## N-decorated O vacancy near the interface of amorphous SiO₂ on amorphous InGaZnO₄ (interface model 2), within non-crystalline InGaZnO₄, 1.2 Å from interface no. 1
TASK results
remark: one site in one model; the glass itself may hold the carrier; the defect moves or rebonds away from this site; an unsure charge correction; its depth differs with its charge; the same calculation in HSE06 missed its lab check
(+4/0) charge transition level above the VBM of amorphous InGaZnO₄: 0.94 eV